DFT results

Task: estimate the BEEF-vdW result for AlGa2 (I4/mmm).
Answer: volume 18.2 Å³/atom

Q: What does HSE06 give for Mg2RuFeO6 (R3) (R3 order with 54% unlike pairs) (remark: doubtful: it includes the strain energy of another functional's geometry)?
A: The energy relative to the R3 order with 100% unlike pairs is -155.2 meV/atom.

Q: What does r2SCAN+D3(BJ) give for C4H4I2CdN2 (C2/c)?
A: The electron effective mass is 1.85 m_e.

Q: What does PBE+U give for CaNi2O4 (P2/c)?
A: The magnetic moment is 0.29 μB/atom.